Computed values

1. AlF2 on the (321) surface of molybdenum: rev-vdW-DF2 nearest-neighbour Al_ads–Mo_surf distance 2.69 Å, nearest-neighbour F_ads–Mo_surf distance 2.17 Å, length of the longest Al-F bond within the adsorbed species 1.81 Å